{"formula": "sinoite (Si2ON2)", "case": "Gd at the Si position (GdSi)", "xc": "r2SCAN with HSE06 band edges + a polaron self-interaction correction", "remark": "this method missed its lab check on levels", "ZPL position for electron capture by a center of charge 0 [eV]": 4.93, "dFC (electron capture, initial charge state 0) [eV]": 1.27, "⟨ħω⟩ (e⁻ capture, initial q = 0) [meV]": 77, "classical barrier height Eb for radiationless electron capture at defect charge 0 [eV]": 2.63, "emission bandwidth at 300 K for electron capture by a center of charge 0 [eV]": 0.78}